1. HfF4(-111), reaction HfCl* + F* + SiCl4(g) → HfCl2* + SiFCl3(g) at a top Hf atom (originally bonded to 6 F), 1.78 nm² cell: HSE06-D3(BJ)//r2SCAN+rVV10 (remark: not checked against measurements) reaction energy for uptake of the ligand -0.32 eV
2. fluorinated monoclinic HfO2(-111), with 18.3 F per nm², reaction Hf(OCH3)3* + F* + CH3OH(g) → Hf(OCH3)4* + HF(g) at a top Hf atom (originally bonded to 6 F; already out on the surface, 6.3 Å from its lattice site), in a rebuilt form of the surface, 1.31 nm² cell: HSE06-D3(BJ)//r2SCAN+rVV10 (remark: not checked against measurements; includes a rearrangement of the surface; the surface has many rebuilt forms, and lower ones may exist; the surface is metastable, as it has a lower form) reaction energy for uptake of the ligand 0.19 eV
3. β-ZrF4(100) with one additional formula unit of ZrF4, reaction Zr(NH2)3* + F* + NH3(g) → Zr(NH2)4* + HF(g) at the added Zr atom (originally bonded to 6 F), 1.54 nm² slab cell: r2SCAN+rVV10 (remark: not checked against measurements; a state may be metastable) reaction energy for uptake of the ligand 0.97 eV
4. α-AlF3(01-12) at its sixfold site, reaction AlCl2* + F* + HCl(g) → AlCl3* + HF(g) at a top Al atom (originally bonded to 6 F), 1.92 nm² cell: r2SCAN+rVV10 (remark: not checked against measurements; a state may be metastable) reaction energy for uptake of the ligand 1.34 eV